DFT results

1. fluorinated (001)-oriented m-HfO2 slab with 7.6 bridge-bonded F atoms per nm², Cl atom (bonded to B; one of 2 alike) of intact adsorbed BCl3, surface coverage 0.95 nm⁻²: PBEsol ΔSCF on r2SCAN+rVV10 geometries (remark: its lab check passed, but had no case like this; one of several forms of this termination; the surface is metastable, as it has a lower form; partly dissociated, with a bond stretched by over 18%) binding energy Eb of the chlorine 2p3/2 level with respect to the vacuum level of the surface without adsorbates (calibrated to one measured line) 204.31 eV
2. adsorbate-free Ir(111), Cl atom (in Cl2MoO; bonded to Mo) of the adsorbed product of the step MoO2Cl2 → MoOCl2* + O*, surface coverage 0.98 nm⁻²: PBEsol ΔSCF on r2SCAN+rVV10 geometries (remark: its lab check passed, but had no case like this; the product may have lower forms) EB(Cl 2p3/2) (EF = 0, calibrated to one experimental line) 198.24 eV